{"formula": "aqueous [Ga(C5H7NO4)(H2O)3]⁺", "case": "octahedral, singlet, ligand bound by 1 amine N and 2 carboxyl O; ligand, in any protonation state: L-glutamate", "xc": "B3LYP-D4/C-PCM with 12 explicit outer waters", "average Ga–O(carboxyl) bond length [Å]": 1.982, "avg. d(Ga–N_amine) [Å]": 2.060, "average Ga–OH₂ bond length [Å]": 2.013, "number of H-bonds donated by the solute to the outer waters": 6, "number of hydrogen bonds accepted from outer-sphere water molecules": 5}